Simulation summary

Formula, System, Functional, Remark, Mean length of the N atom's bonds to the host (in the top atomic layer) [Å], Mean length of the N atom's bonds to the host (in the third atomic layer (between the dimer rows)) [Å], Mean length of the N atom's bonds to the host (in the third atomic layer (under a dimer row)) [Å], Mean length of the N atom's bonds to the host (in the fourth atomic layer (between the dimer rows)) [Å], Mean length of the N atom's bonds to the host (in the fourth atomic layer (under a dimer row)) [Å], Mean length of the N atom's bonds to the host (in the sixth atomic layer) [Å]
H-terminated Si(001)-(2×1) slab with both in-plane lattice constants changed by −3.0%, "neutral N atom on Si's site, 2.22 nm² cell", r²SCAN+rVV10, includes a rearrangement of the surface, 1.95, 1.82, 1.80, 1.83, 1.96, 1.83